DFT results

Calculations on RbBrCl$_{2}$ in R$\bar{3}$m, rhombohedral with PET-MAD-S 1.6 (machine-learned potential) yield a bulk elastic modulus of 13 GPa.
Calculations on ordered Mg$_{3}$In$_{0.5}$Al$_{0.5}$ in Amm2, orthorhombic with PET-OMAD-S (machine-learned potential) yield a bulk elastic modulus of 41 GPa.
With GGA-PBEsol, we obtain for Sr2In2Si2PN5 in P1 a bulk elastic modulus of 111 GPa.
Calculations on LaYPd$_{4}$Al$_{2}$ in P$\bar{6}$m2, hexagonal with GGA-PBEsol yield a bulk elastic modulus of 104 GPa.
With HISS, we obtain for Ba$_{2}$N$_{2}$Te in C2/m, monoclinic a bulk elastic modulus of 42 GPa.
With GGA-PBEsol, we obtain for Ba$_{2}$SrSc$_{4}$O$_{9}$ in R$\bar{3}$m, rhombohedral a bulk elastic modulus of 130 GPa.
Calculations on Zr$_{2}$NbIr$_{2}$ in Immm, orthorhombic with r2SCAN meta-GGA yield a bulk elastic modulus of 189 GPa.
Calculations on SrLa$_{3}$Al$_{8}$ in P3m1, trigonal with GGA-PBEsol yield a bulk elastic modulus of 65 GPa.